monoclinic InGaZnO4 in P2/m, Sn_{Ga}–Zn_{Ga} center, Ga and Zn ordered in rows, charge +1, spin 1/2, about C1 symmetry, nucleus: O with 1 Zn at 1.97 Å and 3 In at 2.17 to 2.19 Å, 2.87 Å from the atom with the most spin; DD-PBE0 on HSE06 geometries; isotropic part of the ¹⁷O hyperfine tensor: -5.10 MHz; electron–nuclear dipolar coupling constant T for ¹⁷O (A∥ = A_iso + 2T): -7.59 MHz; ¹⁷O quadrupolar coupling constant CQ: -0.58 MHz; integrated spin magnetization in the atom's Voronoi volume: 0.041 electrons
the aqueous cleavage of the Si-O bond of SiF3-OSiH3 (a cluster model of SiO2) by HF, no further explicit waters, etchant at 1 mol/L, associative path; r2SCAN-D4/SMD//B3LYP-D4 (remark: this method missed its lab check); G_rel of the reactant complex (RC) at 25 °C, with the infinitely separated reactants set to zero: 12.2 kJ mol⁻¹; Gibbs free energy difference ΔG at 25 °C of transition state 1 (Si-F formation accompanied by H transfer) with respect to the sum of the isolated reactants: 92.6 kJ mol⁻¹; Gibbs free energy of the intermediate (adduct) relative to the separated reactants at 25 °C: 13.3 kJ mol⁻¹; Gibbs free energy change from the separated reactants to the product complex at 25 °C: 12.6 kJ mol⁻¹
amorphous InGaZnO_x (In/Ga/Zn molar ratio 1/4/1), O atom (bonded to 3 Ga at 1.85 to 1.95 Å), melt-quench model no. 7, without defects; r2SCAN with semicore states (remark: such values missed their lab check; a learned potential made the glass); ¹⁷O NMR quadrupolar coupling parameter C_Q: 6.69 MHz
dissociation of adsorbed cyclo[CH(SiI3)CHCHCHCH] into adsorbed Cp and adsorbed SiI3 on Mo/Si-terminated tetragonal MoSi2(110); optB88-vdW//rev-vdW-DF2 (remark: not checked against measurements); ΔEr (each adsorbed species calculated separately): -0.73 eV